Computed values

Task: estimate the PBEsol ΔSCF on r2SCAN+rVV10 geometries result for a surface Ru atom (bonded to 9 Ru, and to S of the adsorbate; level with the adsorbate-free surface's top heavy atom) beside reacted PhSH (split into C6H5S (on Ru) and H (on Ru)) on bare Ru(0001) slab (coverage = 0.99/nm2) (remark: its lab check passed, but had no case like this; other products may be lower).
Answer: Ru 3d5/2 binding energy (referenced to the Fermi level, calibrated to one measured line) 279.78 eV and Ru 3d5/2 chemical shift referenced to the substrate's own Ru 3d5/2 line -0.21 eV

Task: estimate the RPBE ΔSCF on r2SCAN+rVV10 geometries result for a surface Ru atom (bonded to 6 Al and 4 Ru, and to N of the adsorbate; 0.2 Å above the adsorbate-free surface's top heavy atom) beside intact adsorbed N2O on clean (110)-oriented RuAl surface (coverage = 1.00/nm2) (remark: its lab check passed, but had no case like this; its calibration, in a metal, may not carry over; at best metastable, as a reacted form is lower).
Answer: Ru 3d5/2 binding energy (referenced to the Fermi level, calibrated to one measured line) 279.42 eV